Calculated properties

Task: estimate the r2SCAN+rVV10 result for hydroxylated rutile SnO2(110), with 4.7 terminal OH and 4.7 bridging OH per nm², after replacing 7.0 OH per nm² by Cl (periodic surface cell, 1.29 nm² in area) (remark: sensitive to the slab's thickness).
Answer: E_vac(modified) − E_vac(unmodified), each relative to the potential deep in the slab 1.10 eV

Task: estimate the LAK on r2SCAN geometries result for an O atom (bonded to 2 In and 1 Zn; 2.99 Å from the defect) at an O vacancy holding one H (charge +1; as H on metal; the missing O was bonded to 1 In, 1 Ga and 2 Zn; nearest metals Ga at 1.9 Å, Zn at 2.1 Å, Zn at 2.5 Å, In at 2.6 Å and Ga at 3.5 Å) in a-InGaZnO4 (cooling rate 3 K/ps) (remark: such values missed their lab check; a learned potential made the glass).
Answer: nuclear quadrupole coupling constant C_Q of ¹⁷O 5.23 MHz

Task: estimate the HSE06 ΔSCF on r2SCAN+rVV10 geometries result for a C atom (in a molecule with no bond to the surface; bonded to H and 2 C; one of 5 alike) of intact adsorbed aniline on α-cristobalite SiO2(101) with 4.9 single silanols per nm² (coverage 0.61 per nm²) (remark: its lab check passed, but had no case like this).
Answer: C 1s BE (vs. E_vac of the adsorbate-free surface, one-point calibration to experiment) 290.29 eV

Q: What does LDA + Landauer transport give for the Σ51 (117)[1-10] symmetric tilt grain boundary in CsCl-type RuAl (remark: the same calculation in r2SCAN missed its lab check on pure metals' clean boundaries; its magnetic state is unsure)?
A: The Sharvin-corrected specific resistance is 0.591 fΩ m², the mean electron reflectance is 43.3 % and the conductance per area from the Landauer formula is 0.7327 ×10¹⁵ S/m².

Task: estimate the r2SCAN-D4//ωB97X-D3(BJ) result for the gas-phase dissociative ionization e⁻ + CF3OCF3 → CF3O⁺ (much stretched) + CF3 + 2 e⁻ (parent molecule: bis(trifluoromethyl) ether) (remark: DFT may falsely share the charge between the ion's pieces).
Answer: 0 K thermochemical threshold energy 16.95 eV

Q: What does DFT-r2SCAN give for the L12-Al3Sc(111)/F (3.5 nm⁻²)/L12-Al3Sc(111) stack (stacking from bottom to top, close-packed rows parallel, leads aligned) (remark: this method missed its lab check; an idealized interface; the parted faces rebuild)?
A: The work of separation W_sep at the weakest plane is 1.80 J/m².

Task: estimate the transition-state theory on optB88-vdW//r2SCAN+rVV10 result for the reaction O-H* + HfCp(OMe)3 → O-Hf(OMe)3* + CpH (HfCp(OMe)3 = (cyclopentadienyl)trimethoxohafnium) on OH-terminated amorphous HfO2 (6.7 OH nm⁻²) (1.19 nm² periodic slab, gas held at 10 Pa) (remark: r2SCAN+rVV10 missed its lab check on sticking probabilities; one patch of a glass that a learned potential made; with estimated vibrations).
Answer: log10(net TOF / s⁻¹) at 150 °C, without competing reactions 2.5, log10(net TOF / s⁻¹) at 250 °C, without competing reactions 4.0, log10(net TOF / s⁻¹) at 350 °C, without competing reactions 4.1 and log10(net TOF / s⁻¹) at 450 °C, without competing reactions 3.8

Q: What does ωB97M-V//r2SCAN+rVV10 give for the reaction [C6H6N]* + Ru(tmm)(CO)3 → [C6H6N]Ru(tmm)(CO)2* + CO (Ru(tmm)(CO)3 = tricarbonyl(trimethylenemethane)ruthenium) at a full inhibitor layer of aniline (bound by aniline + OH* → C6H6N* + H2O; 2.3 per nm²), less one molecule per cell, on monoclinic ZrO2(-111), hydroxylated (4.5 bridging OH per nm²) (1.33 nm² of surface per supercell) (remark: not checked against measurements; the separated products may be too high)?
A: The net reaction energy with reactants and products at infinite separation is 0.49 eV.